| compound | case | functional | remark | quadrupole coupling C_Q of ⁶⁷Zn [MHz] | field-gradient asymmetry η |
|---|---|---|---|---|---|
| amorphous GaZnO_x (Ga/Zn = 1/5) | Zn atom (with a share of the trapped electrons; neighbours O at 1.94, 2.10 and 2.13 Å; nearest metal Zn at 2.38 Å; 1.65 Å from the defect) at an O vacancy (charge 0; the missing O was bonded to 4 Zn; nearest metals Zn at 1.6 Å, Zn at 1.7 Å, Zn at 1.9 Å, Zn at 2.4 Å and Zn at 3.1 Å) | HSE06 on r2SCAN geometries | such values missed their lab check; a learned potential made the glass | -25.7 | 0.70 |